Computed values

| Compound | System | Functional | Remark | Result |
|---|---|---|---|---|
| H-terminated Si(110) (one H per surface Si atom) | etch step (*Si)(*SiH)2SiF + HCl(g) → (*SiH)2SiClF + *SiH (HCl breaking the Si-Si back bond), 1.25 nm² surface cell | transition-state theory on r2SCAN+rVV10 | this method missed its lab check on barriers | log10 of the rate of crossing the barrier in s⁻¹ (from the gas at 1 Torr, per free site, 25 °C) -27.5; log10 of the rate of crossing the barrier in s⁻¹ (from the gas at 1 Torr, per free site, 250 °C) -14.5; log10 of the rate of crossing the barrier in s⁻¹ (from the gas at 1 Torr, per free site, 600 °C) -7.4; log10 of the rate constant of crossing the barrier in s⁻¹ (from the adsorbed state, 25 °C) -21.8; log10 of the rate constant of crossing the barrier in s⁻¹ (from the adsorbed state, 250 °C) -7.4 |
| amorphous SiO2 with 4.1 OH per nm² | etch step (*O)3SiF + PF3(g) → (*O)2SiF2 + *OPF2 (PF3 breaking the Si-O back bond), at the Si that starts bonded to F at 1.58, O at 1.60, O at 1.61 and O at 1.63 Å, whose 1.63 Å bond breaks, 1.45 nm² cell | transition-state theory on RPBE//r2SCAN+rVV10 | r2SCAN+rVV10 missed its lab check on barriers; one patch of a glass that a learned potential made; one site of one small amorphous model; the reference surface relaxed to a lower form; the surface is metastable, as it has a lower form | log10 of the rate of crossing the barrier in s⁻¹ (from the gas at 1 Torr, per free site, 25 °C) -42.6; log10 of the rate of crossing the barrier in s⁻¹ (from the gas at 1 Torr, per free site, 250 °C) -24.1; log10 of the rate of crossing the barrier in s⁻¹ (from the gas at 1 Torr, per free site, 600 °C) -14.1 |